Relaxed structures from a DFT study of Sn at the coincidence interface of Ru(0001) with bcc Ta(110)

They can include metastable forms and reference structures, such as a clean host or a free molecule. Learned potentials proposed many of the starting structures, and made any amorphous part.

A periodic cell (Ru83SnTa40), relaxed in r2SCAN with the first 22 atoms held:
124
Lattice="-4.0563 7.0257 0 -6.7605 -7.0257 0 -0.5443 -0.341 24.4468" pbc="T T T"
Ta -5.84 -5.061 20.402
Ta -8.843 -3.606 20.443
Ta -6.482 -2.196 20.449
Ta -9.472 -0.865 20.43
Ta -4.063 -0.865 20.43
Ta -7.08 0.648 20.432
Ta -1.671 0.648 20.432
Ta -4.488 1.965 20.402
Ta -7.491 3.42 20.443
Ta -5.131 4.83 20.449
Ru -6.695 -4.581 22.696
Ru -5.197 -2.349 22.712
Ru -7.977 -2.241 22.729
Ru -2.569 -2.241 22.729
Ru -9.255 0.135 22.736
Ru -3.846 0.135 22.736
Ru -7.994 2.344 22.735
Ru -2.585 2.344 22.735
Ru -5.344 2.445 22.696
Ru -3.846 4.677 22.712
Ru -6.494 -0.021 22.759
Ru -1.085 -0.021 22.759
Ru -6.049 -5.845 0.423
Ru -7.435 -3.506 0.415
Ru -4.721 -3.527 0.411
Ru -8.767 -1.158 0.417
Ru -6.048 -1.192 0.422
Ru -3.36 -1.158 0.417
Ru -7.381 1.158 0.438
Ru -4.698 1.181 0.424
Ru -1.972 1.161 0.437
Ru -6.083 3.521 0.418
Ru -3.368 3.498 0.406
Ru -4.696 5.833 0.421
Ru -6.07 -4.291 2.525
Ru -7.418 -1.955 2.517
Ru -4.705 -1.962 2.517
Ru -2.01 -1.956 2.514
Ru -8.763 0.386 2.525
Ru -6.055 0.378 2.529
Ru -3.354 0.387 2.522
Ru -0.645 0.378 2.525
Ru -7.419 2.723 2.524
Ru -4.718 2.735 2.522
Ru -2.01 2.726 2.536
Ru -3.352 5.064 2.518
Ru -6.069 -5.863 4.667
Ru -7.42 -3.523 4.668
Ru -4.718 -3.521 4.665
Ru -8.775 -1.177 4.673
Ru -6.068 -1.177 4.665
Ru -3.369 -1.183 4.66
Ru -7.424 1.16 4.667
Ru -4.72 1.163 4.664
Ru -2.014 1.161 4.659
Ru -6.074 3.502 4.665
Ru -3.37 3.507 4.66
Ru -4.716 5.846 4.66
Ru -6.058 -4.314 6.801
Ru -7.421 -1.957 6.79
Ru -4.723 -1.966 6.804
Ru -2.012 -1.97 6.792
Ru -8.791 0.37 6.827
Ru -6.081 0.389 6.814
Ru -3.384 0.371 6.787
Ru -0.668 0.384 6.793
Ru -7.433 2.725 6.815
Ru -4.729 2.714 6.791
Ru -2.023 2.725 6.809
Ru -3.369 5.079 6.793
Ru -6.108 -5.873 8.936
Ru -7.397 -3.528 8.861
Ru -4.731 -3.511 8.921
Ru -8.761 -1.213 8.92
Ru -6.08 -1.176 8.906
Ru -3.355 -1.2 8.889
Ru -4.734 1.149 8.93
Ru -2.053 1.144 8.858
Ru -7.46 1.165 8.918
Ru -6.071 3.475 8.909
Ru -3.41 3.52 8.853
Ru -4.729 5.854 8.9
Ru -5.995 4.983 11.018
Ru -5.991 -4.356 11.114
Ru -7.323 -1.981 11.065
Ru -4.694 -1.891 11.054
Ru -8.85 0.328 11.071
Ru -3.469 0.286 11.073
Ru -6.173 0.417 11.064
Ru -0.761 0.375 11.102
Ru -4.778 2.645 11.099
Ru -7.462 2.76 11.066
Sn -2.078 2.797 11.073
Ru -3.401 5.225 11.102
Ta -7.302 -4.267 13.436
Ta -4.929 -2.918 13.378
Ta -7.981 -1.431 13.397
Ta -2.558 -1.406 13.368
Ta -10.787 -0.088 13.429
Ta -5.396 -0.111 13.391
Ta -2.988 1.342 13.404
Ta -8.384 1.355 13.375
Ta -6.031 2.763 13.371
Ta -3.642 4.115 13.387
Ta -8.852 -3.594 15.747
Ta -6.435 -2.183 15.75
Ta -9.402 -0.787 15.75
Ta -3.998 -0.774 15.732
Ta -4.537 2.047 15.735
Ta -7.493 3.43 15.74
Ta -5.869 -4.988 15.764
Ta -6.945 0.615 15.757
Ta -1.545 0.623 15.764
Ta -5.096 4.853 15.752
Ta -7.374 -4.309 18.064
Ta -4.965 -2.888 18.076
Ta -7.922 -1.509 18.079
Ta -2.518 -1.508 18.076
Ta -10.919 -0.083 18.078
Ta -5.508 -0.084 18.071
Ta -8.465 1.319 18.083
Ta -3.059 1.319 18.077
Ta -6.019 2.715 18.055
Ta -3.614 4.134 18.078

A periodic cell (Ru83SnTa40), relaxed in r2SCAN with the first 22 atoms held:
124
Lattice="-4.0563 7.0257 0 -6.7605 -7.0257 0 -0.5443 -0.341 24.4468" pbc="T T T"
Ta -5.84 -5.061 20.402
Ta -8.843 -3.606 20.443
Ta -6.482 -2.196 20.449
Ta -9.472 -0.865 20.43
Ta -4.063 -0.865 20.43
Ta -7.08 0.648 20.432
Ta -1.671 0.648 20.432
Ta -4.488 1.965 20.402
Ta -7.491 3.42 20.443
Ta -5.131 4.83 20.449
Ru -6.695 -4.581 22.696
Ru -5.197 -2.349 22.712
Ru -7.977 -2.241 22.729
Ru -2.569 -2.241 22.729
Ru -9.255 0.135 22.736
Ru -3.846 0.135 22.736
Ru -7.994 2.344 22.735
Ru -2.585 2.344 22.735
Ru -5.344 2.445 22.696
Ru -3.846 4.677 22.712
Ru -6.494 -0.021 22.759
Ru -1.085 -0.021 22.759
Ru -6.032 -5.835 0.423
Ru -7.415 -3.495 0.418
Ru -4.704 -3.518 0.41
Ru -6.03 -1.183 0.422
Ru -8.75 -1.15 0.414
Ru -3.341 -1.149 0.416
Ru -7.364 1.169 0.439
Ru -4.681 1.19 0.424
Ru -1.955 1.169 0.439
Ru -6.064 3.531 0.418
Ru -3.35 3.509 0.408
Ru -4.677 5.842 0.418
Ru -6.038 -4.274 2.525
Ru -7.385 -1.939 2.52
Ru -4.673 -1.948 2.52
Ru -1.976 -1.938 2.517
Ru -8.73 0.403 2.523
Ru -6.022 0.395 2.526
Ru -3.323 0.403 2.519
Ru -0.613 0.396 2.526
Ru -7.388 2.743 2.524
Ru -1.978 2.742 2.52
Ru -4.686 2.753 2.52
Ru -3.32 5.08 2.532
Ru -6.021 -5.833 4.668
Ru -7.374 -3.498 4.673
Ru -4.673 -3.498 4.672
Ru -8.724 -1.154 4.662
Ru -6.017 -1.154 4.659
Ru -3.32 -1.156 4.661
Ru -7.372 1.191 4.665
Ru -4.67 1.187 4.658
Ru -1.967 1.187 4.659
Ru -6.025 3.528 4.669
Ru -3.32 3.528 4.662
Ru -4.669 5.873 4.658
Ru -6.019 -4.276 6.829
Ru -7.34 -1.943 6.788
Ru -4.654 -1.926 6.812
Ru -1.953 -1.94 6.789
Ru -8.718 0.419 6.786
Ru -6.017 0.412 6.798
Ru -3.308 0.406 6.797
Ru -0.611 0.432 6.789
Ru -4.67 2.747 6.793
Ru -7.363 2.765 6.822
Ru -1.951 2.756 6.801
Ru -3.306 5.096 6.803
Ru -8.656 -1.141 8.839
Ru -6.015 -5.851 8.924
Ru -7.368 -3.481 8.947
Ru -4.66 -3.468 8.915
Ru -3.257 -1.164 8.898
Ru -5.998 -1.139 8.913
Ru -7.379 1.204 8.898
Ru -4.654 1.187 8.903
Ru -1.974 1.213 8.907
Ru -5.994 3.534 8.938
Ru -3.313 3.523 8.855
Ru -4.677 5.904 8.851
Ru -4.574 -1.864 11.049
Sn -9.988 -1.831 11.042
Ru -8.669 0.445 11.045
Ru -6.037 0.519 11.011
Ru -7.438 -6.428 11.096
Ru -5.989 -4.326 11.057
Ru -3.316 0.358 11.052
Ru -4.649 2.676 11.092
Ru -7.416 2.774 11.083
Ru -1.985 2.772 11.117
Ru -5.92 5.048 11.109
Ru -7.127 -1.977 11.151
Ta -7.436 -4.382 13.383
Ta -5.058 -2.994 13.356
Ta -8.095 -1.521 13.416
Ta -2.706 -1.514 13.401
Ta -10.966 -0.24 13.407
Ta -5.53 -0.21 13.363
Ta -8.538 1.285 13.391
Ta -3.103 1.286 13.398
Ta -6.113 2.656 13.371
Ta -3.724 3.965 13.465
Ta -5.971 -5.049 15.736
Ta -4.09 -0.847 15.739
Ta -7.041 0.546 15.734
Ta -4.624 1.971 15.75
Ta -7.58 3.365 15.737
Ta -8.93 -3.668 15.758
Ta -6.516 -2.25 15.751
Ta -9.489 -0.843 15.759
Ta -1.634 0.549 15.761
Ta -5.17 4.772 15.768
Ta -7.412 -4.349 18.06
Ta -5.009 -2.924 18.075
Ta -7.968 -1.546 18.078
Ta -2.565 -1.549 18.076
Ta -10.959 -0.121 18.08
Ta -5.554 -0.116 18.069
Ta -8.509 1.281 18.073
Ta -3.103 1.277 18.082
Ta -6.065 2.678 18.061
Ta -3.656 4.099 18.086

A periodic cell (Ru83SnTa40), relaxed in r2SCAN with the first 22 atoms held:
124
Lattice="-4.0563 7.0257 0 -6.7605 -7.0257 0 -0.5443 -0.341 24.4468" pbc="T T T"
Ta -5.84 -5.061 20.402
Ta -8.843 -3.606 20.443
Ta -6.482 -2.196 20.449
Ta -9.472 -0.865 20.43
Ta -4.063 -0.865 20.43
Ta -7.08 0.648 20.432
Ta -1.671 0.648 20.432
Ta -4.488 1.965 20.402
Ta -7.491 3.42 20.443
Ta -5.131 4.83 20.449
Ru -6.695 -4.581 22.696
Ru -5.197 -2.349 22.712
Ru -7.977 -2.241 22.729
Ru -2.569 -2.241 22.729
Ru -9.255 0.135 22.736
Ru -3.846 0.135 22.736
Ru -7.994 2.344 22.735
Ru -2.585 2.344 22.735
Ru -5.344 2.445 22.696
Ru -3.846 4.677 22.712
Ru -6.494 -0.021 22.759
Ru -1.085 -0.021 22.759
Ru -6.042 -5.842 0.423
Ru -7.424 -3.502 0.418
Ru -4.712 -3.525 0.41
Ru -8.759 -1.155 0.416
Ru -6.039 -1.19 0.423
Ru -3.35 -1.155 0.416
Ru -7.372 1.161 0.438
Ru -4.69 1.185 0.42
Ru -1.965 1.162 0.44
Ru -6.072 3.524 0.414
Ru -3.362 3.501 0.408
Ru -4.688 5.836 0.422
Ru -6.054 -4.287 2.524
Ru -4.689 -1.959 2.515
Ru -7.402 -1.949 2.518
Ru -1.993 -1.95 2.517
Ru -8.746 0.392 2.525
Ru -6.037 0.382 2.525
Ru -3.338 0.39 2.522
Ru -0.63 0.382 2.529
Ru -7.402 2.729 2.521
Ru -4.702 2.74 2.538
Ru -1.995 2.73 2.522
Ru -3.338 5.068 2.518
Ru -6.047 -5.856 4.665
Ru -7.397 -3.517 4.665
Ru -4.699 -3.514 4.663
Ru -8.749 -1.17 4.663
Ru -6.045 -1.176 4.661
Ru -3.342 -1.175 4.661
Ru -7.401 1.169 4.668
Ru -4.694 1.169 4.658
Ru -1.989 1.167 4.668
Ru -6.05 3.51 4.667
Ru -3.343 3.513 4.663
Ru -4.691 5.855 4.672
Ru -6.042 -4.299 6.81
Ru -7.387 -1.963 6.801
Ru -4.685 -1.954 6.803
Ru -1.977 -1.955 6.793
Ru -8.745 0.388 6.815
Ru -6.062 0.388 6.788
Ru -3.333 0.377 6.792
Ru -0.649 0.392 6.822
Ru -7.408 2.726 6.8
Ru -4.689 2.726 6.81
Ru -1.984 2.729 6.796
Ru -3.334 5.086 6.793
Ru -6.053 -5.867 8.917
Ru -7.396 -3.537 8.91
Ru -4.701 -3.504 8.914
Ru -8.714 -1.185 8.892
Ru -6.031 -1.163 8.906
Ru -3.307 -1.191 8.881
Ru -4.706 1.125 8.863
Ru -7.413 1.194 8.931
Ru -2.027 1.183 8.92
Ru -6.063 3.503 8.872
Ru -3.322 3.545 8.861
Ru -4.679 5.852 8.924
Ru -7.289 -2.012 11.041
Ru -6.028 -4.349 11.059
Ru -4.646 -1.893 11.057
Ru -10.031 -1.85 11.067
Ru -3.312 0.245 11.096
Ru -8.793 0.329 11.054
Ru -6.18 0.371 11.102
Ru -0.709 0.471 11.054
Sn -4.649 2.641 11.076
Ru -7.491 2.761 11.113
Ru -1.964 2.781 11.094
Ru -5.964 5.064 11.084
Ta -7.399 -4.317 13.371
Ta -5.013 -2.948 13.363
Ta -8.018 -1.457 13.38
Ta -2.637 -1.474 13.424
Ta -10.857 -0.17 13.379
Ta -5.434 -0.133 13.405
Ta -8.459 1.326 13.386
Ta -2.996 1.317 13.393
Ta -6.126 2.728 13.446
Ta -3.643 4.086 13.394
Ta -5.931 -5.005 15.739
Ta -8.883 -3.622 15.732
Ta -6.478 -2.203 15.748
Ta -9.435 -0.806 15.733
Ta -4.036 -0.79 15.75
Ta -6.99 0.596 15.76
Ta -1.569 0.583 15.756
Ta -4.572 2.021 15.751
Ta -7.555 3.413 15.76
Ta -5.12 4.814 15.76
Ta -7.392 -4.322 18.055
Ta -4.987 -2.902 18.078
Ta -7.946 -1.519 18.072
Ta -2.535 -1.52 18.082
Ta -10.936 -0.098 18.074
Ta -5.53 -0.094 18.079
Ta -8.488 1.304 18.077
Ta -3.076 1.307 18.081
Ta -6.039 2.702 18.063
Ta -3.632 4.123 18.076

A periodic cell (Ru83SnTa40), relaxed in r2SCAN with the first 22 atoms held:
124
Lattice="-4.0563 7.0257 0 -6.7605 -7.0257 0 -0.5443 -0.341 24.4468" pbc="T T T"
Ta -5.84 -5.061 20.402
Ta -8.843 -3.606 20.443
Ta -6.482 -2.196 20.449
Ta -9.472 -0.865 20.43
Ta -4.063 -0.865 20.43
Ta -7.08 0.648 20.432
Ta -1.671 0.648 20.432
Ta -4.488 1.965 20.402
Ta -7.491 3.42 20.443
Ta -5.131 4.83 20.449
Ru -6.695 -4.581 22.696
Ru -5.197 -2.349 22.712
Ru -7.977 -2.241 22.729
Ru -2.569 -2.241 22.729
Ru -9.255 0.135 22.736
Ru -3.846 0.135 22.736
Ru -7.994 2.344 22.735
Ru -2.585 2.344 22.735
Ru -5.344 2.445 22.696
Ru -3.846 4.677 22.712
Ru -6.494 -0.021 22.759
Ru -1.085 -0.021 22.759
Ru -6.05 -5.848 0.425
Ru -7.434 -3.508 0.416
Ru -4.722 -3.532 0.412
Ru -8.768 -1.161 0.414
Ru -6.048 -1.197 0.422
Ru -3.359 -1.159 0.414
Ru -7.381 1.154 0.44
Ru -4.698 1.178 0.42
Ru -1.974 1.154 0.437
Ru -6.082 3.517 0.416
Ru -3.37 3.495 0.409
Ru -4.696 5.83 0.422
Ru -6.071 -4.296 2.523
Ru -7.418 -1.961 2.519
Ru -4.704 -1.97 2.515
Ru -2.009 -1.962 2.518
Ru -8.763 0.379 2.525
Ru -6.053 0.37 2.528
Ru -3.354 0.38 2.537
Ru -0.645 0.37 2.526
Ru -7.419 2.718 2.519
Ru -4.717 2.729 2.522
Ru -2.011 2.719 2.521
Ru -3.353 5.056 2.518
Ru -6.069 -5.874 4.659
Ru -7.422 -3.53 4.666
Ru -4.722 -3.535 4.663
Ru -8.777 -1.193 4.67
Ru -6.071 -1.19 4.667
Ru -3.367 -1.193 4.663
Ru -7.426 1.15 4.659
Ru -4.72 1.155 4.656
Ru -2.014 1.152 4.659
Ru -6.073 3.492 4.664
Ru -3.369 3.497 4.675
Ru -4.715 5.835 4.668
Ru -6.075 -4.325 6.806
Ru -7.416 -1.98 6.81
Ru -4.732 -1.98 6.785
Ru -2 -1.992 6.787
Ru -8.786 0.363 6.81
Ru -6.097 0.364 6.79
Ru -3.378 0.364 6.803
Ru -0.669 0.366 6.791
Ru -7.428 2.708 6.807
Ru -4.721 2.711 6.802
Ru -2.024 2.723 6.797
Ru -3.377 5.049 6.824
Ru -3.357 -1.242 8.844
Ru -6.107 -5.902 8.922
Ru -7.426 -3.559 8.9
Ru -4.731 -3.531 8.9
Ru -8.762 -1.216 8.898
Ru -6.075 -1.181 8.921
Ru -7.459 1.148 8.915
Ru -4.769 1.143 8.867
Ru -2.023 1.168 8.854
Ru -6.069 3.463 8.912
Ru -3.382 3.485 8.937
Ru -4.74 5.839 8.929
Ru -7.349 -2.083 11.033
Ru -4.749 -2.012 11.047
Ru -8.868 0.306 11.044
Sn -3.431 0.259 11.043
Ru -6.034 -4.36 11.068
Ru -6.293 0.371 11.145
Ru -0.73 0.412 11.096
Ru -7.448 2.746 11.053
Ru -4.719 2.658 11.114
Ru -2.036 2.767 11.091
Ru -5.93 4.888 11.106
Ru -3.345 5.116 11.061
Ta -7.358 -4.258 13.364
Ta -4.946 -2.904 13.38
Ta -7.963 -1.4 13.367
Ta -2.556 -1.397 13.409
Ta -10.788 -0.111 13.405
Ta -5.391 -0.076 13.425
Ta -8.392 1.377 13.357
Ta -6.033 2.78 13.381
Ta -3.605 4.122 13.382
Ta -2.964 1.444 13.478
Ta -5.885 -4.963 15.737
Ta -8.842 -3.567 15.749
Ta -6.431 -2.156 15.738
Ta -9.392 -0.755 15.738
Ta -7.498 3.449 15.733
Ta -3.993 -0.758 15.758
Ta -6.953 0.638 15.752
Ta -1.536 0.642 15.768
Ta -4.535 2.071 15.761
Ta -5.077 4.864 15.757
Ta -7.368 -4.297 18.06
Ta -4.962 -2.88 18.074
Ta -7.923 -1.501 18.069
Ta -2.515 -1.498 18.081
Ta -10.915 -0.069 18.073
Ta -5.509 -0.072 18.075
Ta -8.464 1.33 18.077
Ta -3.055 1.33 18.087
Ta -6.02 2.727 18.058
Ta -3.61 4.15 18.081

A periodic cell (Ru83SnTa40), relaxed in r2SCAN with the first 22 atoms held:
124
Lattice="-4.0563 7.0257 0 -6.7605 -7.0257 0 -0.5443 -0.341 24.4468" pbc="T T T"
Ta -5.84 -5.061 20.402
Ta -8.843 -3.606 20.443
Ta -6.482 -2.196 20.449
Ta -9.472 -0.865 20.43
Ta -4.063 -0.865 20.43
Ta -7.08 0.648 20.432
Ta -1.671 0.648 20.432
Ta -4.488 1.965 20.402
Ta -7.491 3.42 20.443
Ta -5.131 4.83 20.449
Ru -6.695 -4.581 22.696
Ru -5.197 -2.349 22.712
Ru -7.977 -2.241 22.729
Ru -2.569 -2.241 22.729
Ru -9.255 0.135 22.736
Ru -3.846 0.135 22.736
Ru -7.994 2.344 22.735
Ru -2.585 2.344 22.735
Ru -5.344 2.445 22.696
Ru -3.846 4.677 22.712
Ru -6.494 -0.021 22.759
Ru -1.085 -0.021 22.759
Ru -6.042 -5.841 0.422
Ru -7.426 -3.5 0.412
Ru -4.713 -3.524 0.41
Ru -8.759 -1.154 0.413
Ru -6.041 -1.189 0.417
Ru -3.352 -1.154 0.415
Ru -7.373 1.163 0.438
Ru -4.69 1.185 0.423
Ru -1.966 1.162 0.439
Ru -6.074 3.525 0.416
Ru -3.362 3.501 0.409
Ru -4.689 5.837 0.422
Ru -6.056 -4.284 2.522
Ru -7.402 -1.95 2.529
Ru -4.69 -1.957 2.517
Ru -1.995 -1.95 2.52
Ru -8.747 0.393 2.519
Ru -6.04 0.384 2.526
Ru -3.34 0.393 2.522
Ru -0.632 0.384 2.521
Ru -7.404 2.732 2.522
Ru -4.705 2.741 2.524
Ru -1.996 2.731 2.519
Ru -3.338 5.069 2.515
Ru -6.049 -5.852 4.652
Ru -7.403 -3.517 4.66
Ru -4.696 -3.513 4.674
Ru -8.754 -1.169 4.659
Ru -6.044 -1.169 4.66
Ru -3.342 -1.171 4.662
Ru -7.402 1.173 4.667
Ru -4.695 1.177 4.662
Ru -1.996 1.168 4.66
Ru -6.051 3.511 4.672
Ru -3.349 3.514 4.665
Ru -4.698 5.854 4.658
Ru -6.033 -4.301 6.791
Ru -7.388 -1.957 6.796
Ru -4.677 -1.957 6.793
Ru -1.982 -1.956 6.804
Ru -8.755 0.399 6.784
Ru -6.053 0.408 6.788
Ru -3.348 0.382 6.806
Ru -0.646 0.396 6.794
Ru -7.412 2.733 6.829
Ru -4.687 2.735 6.82
Ru -2.008 2.73 6.792
Ru -3.349 5.069 6.787
Ru -7.404 -3.563 8.845
Ru -8.752 -1.166 8.829
Ru -6.006 -1.146 8.848
Ru -6.059 -5.855 8.9
Ru -4.715 -3.494 8.94
Ru -3.315 -1.188 8.897
Ru -7.429 1.162 8.925
Ru -4.708 1.159 8.915
Ru -2.02 1.191 8.912
Ru -6.047 3.5 8.924
Ru -3.337 3.537 8.922
Ru -4.689 5.861 8.903
Sn -7.246 -2.037 11.026
Ru -0.708 0.455 11.025
Ru -5.949 -4.443 11.147
Ru -4.557 -1.911 11.097
Ru -8.827 0.354 11.057
Ru -3.39 0.363 11.062
Ru -6.08 0.509 11.099
Ru -4.654 2.674 11.057
Ru -2.067 2.727 11.124
Ru -7.445 2.752 11.083
Ru -5.923 5.007 11.065
Ru -3.324 5.137 11.054
Ta -7.393 -4.323 13.38
Ta -4.94 -2.966 13.387
Ta -2.612 -1.451 13.388
Ta -5.437 -0.167 13.402
Ta -10.863 -0.133 13.377
Ta -8.434 1.32 13.405
Ta -3.052 1.338 13.393
Ta -6.042 2.709 13.354
Ta -3.656 4.09 13.37
Ta -8.071 -1.438 13.519
Ta -8.886 -3.621 15.745
Ta -4.026 -0.799 15.743
Ta -1.577 0.595 15.749
Ta -4.57 2.025 15.742
Ta -7.517 3.406 15.742
Ta -5.921 -4.994 15.752
Ta -6.47 -2.205 15.764
Ta -9.454 -0.791 15.761
Ta -6.981 0.589 15.768
Ta -5.127 4.821 15.751
Ta -7.392 -4.325 18.063
Ta -4.985 -2.898 18.076
Ta -7.943 -1.524 18.086
Ta -2.535 -1.519 18.076
Ta -10.936 -0.094 18.079
Ta -5.525 -0.092 18.08
Ta -8.484 1.31 18.087
Ta -3.074 1.31 18.075
Ta -6.039 2.702 18.056
Ta -3.634 4.122 18.081

A periodic cell (Ru83SnTa40), relaxed in r2SCAN with the first 22 atoms held:
124
Lattice="-4.0563 7.0257 0 -6.7605 -7.0257 0 -0.5443 -0.341 24.4468" pbc="T T T"
Ta -5.84 -5.061 20.402
Ta -8.843 -3.606 20.443
Ta -6.482 -2.196 20.449
Ta -9.472 -0.865 20.43
Ta -4.063 -0.865 20.43
Ta -7.08 0.648 20.432
Ta -1.671 0.648 20.432
Ta -4.488 1.965 20.402
Ta -7.491 3.42 20.443
Ta -5.131 4.83 20.449
Ru -6.695 -4.581 22.696
Ru -5.197 -2.349 22.712
Ru -7.977 -2.241 22.729
Ru -2.569 -2.241 22.729
Ru -9.255 0.135 22.736
Ru -3.846 0.135 22.736
Ru -7.994 2.344 22.735
Ru -2.585 2.344 22.735
Ru -5.344 2.445 22.696
Ru -3.846 4.677 22.712
Ru -6.494 -0.021 22.759
Ru -1.085 -0.021 22.759
Ru -6.041 -5.841 0.42
Ru -7.424 -3.499 0.417
Ru -4.712 -3.523 0.409
Ru -8.758 -1.153 0.415
Ru -6.039 -1.187 0.42
Ru -3.35 -1.153 0.415
Ru -7.371 1.164 0.44
Ru -4.688 1.186 0.423
Ru -1.962 1.164 0.435
Ru -6.072 3.526 0.418
Ru -3.359 3.503 0.409
Ru -4.686 5.839 0.419
Ru -6.053 -4.281 2.522
Ru -4.688 -1.953 2.518
Ru -7.4 -1.946 2.519
Ru -1.992 -1.945 2.516
Ru -8.746 0.394 2.522
Ru -6.037 0.386 2.528
Ru -3.337 0.396 2.522
Ru -0.629 0.388 2.539
Ru -7.402 2.736 2.521
Ru -4.702 2.745 2.519
Ru -1.992 2.736 2.521
Ru -3.335 5.073 2.516
Ru -6.043 -5.846 4.655
Ru -7.396 -3.505 4.674
Ru -4.693 -3.503 4.664
Ru -8.747 -1.167 4.671
Ru -6.044 -1.166 4.668
Ru -3.343 -1.167 4.664
Ru -7.395 1.177 4.661
Ru -4.695 1.179 4.658
Ru -1.993 1.177 4.657
Ru -6.049 3.516 4.663
Ru -3.344 3.518 4.662
Ru -4.689 5.859 4.662
Ru -6.039 -4.276 6.795
Ru -7.385 -1.957 6.818
Ru -1.99 -1.953 6.787
Ru -4.676 -1.936 6.814
Ru -8.742 0.389 6.79
Ru -6.051 0.406 6.803
Ru -3.355 0.385 6.787
Ru -0.641 0.405 6.799
Ru -7.402 2.744 6.813
Ru -4.687 2.74 6.804
Ru -1.989 2.76 6.792
Ru -3.326 5.076 6.792
Ru -2.046 1.211 8.843
Ru -6.025 -5.838 8.855
Ru -7.392 -3.532 8.942
Ru -4.698 -3.492 8.911
Ru -8.717 -1.173 8.905
Ru -6.03 -1.152 8.914
Ru -3.293 -1.168 8.914
Ru -7.424 1.19 8.905
Ru -4.699 1.176 8.909
Ru -6.041 3.517 8.914
Ru -3.338 3.529 8.908
Ru -4.673 5.841 8.851
Ru -6.116 0.485 11.034
Sn -0.779 0.488 11.021
Ru -5.978 -4.299 11.106
Ru -7.269 -1.991 11.069
Ru -10.027 -1.914 11.061
Ru -4.638 -1.915 11.064
Ru -8.752 0.344 11.06
Ru -3.489 0.34 11.097
Ru -4.646 2.687 11.064
Ru -7.433 2.776 11.067
Ru -5.945 4.996 11.108
Ru -2.059 2.893 11.162
Ta -6.065 2.706 13.35
Ta -7.411 -4.309 13.388
Ta -4.986 -2.972 13.383
Ta -8.055 -1.501 13.393
Ta -2.651 -1.463 13.399
Ta -5.485 -0.185 13.374
Ta -8.442 1.307 13.378
Ta -3.098 1.345 13.389
Ta -3.679 4.077 13.393
Ta -10.834 -0.185 13.512
Ta -5.926 -5.014 15.747
Ta -4.051 -0.81 15.735
Ta -6.989 0.579 15.747
Ta -4.592 2.012 15.737
Ta -7.538 3.393 15.741
Ta -8.895 -3.637 15.751
Ta -6.48 -2.217 15.752
Ta -9.442 -0.818 15.769
Ta -1.59 0.585 15.761
Ta -5.137 4.817 15.765
Ta -7.392 -4.326 18.062
Ta -4.988 -2.912 18.075
Ta -7.949 -1.53 18.08
Ta -2.544 -1.53 18.079
Ta -10.943 -0.098 18.084
Ta -5.533 -0.104 18.07
Ta -8.485 1.3 18.081
Ta -3.079 1.297 18.075
Ta -6.039 2.699 18.055
Ta -3.637 4.114 18.084
